Calculated properties

Formula, Space group, Case, Functional, Remark, E_f [eV]
niobium tin sulfide (Nb3SnS6), "P6322, No. 182", "Nb_i⁰ center, 40-atom host supercell, chemical potentials taken from the elemental phases", HSE06, doubtful: it includes the strain energy of another functional's geometry, 1.03
TaRh2Ni, P4/mmm, "neutral Ni vacancy, 32-atom cell, from the pure elements", r2SCAN, -, 2.25
Cd3ZnSe2Te2, "R3m, No. 160", "V_Cd⁰ center (next to 3 Se and 1 Te), 32-atom host supercell, chemical potentials taken from the elemental phases", r²SCAN+D4, -, 3.39
manganese sulfide (MnS2), -, "V_S⁰ center in a sheet, Mn-rich limit, 36-atom supercell", MACE-MPA-0 (machine-learned potential), -, 0.22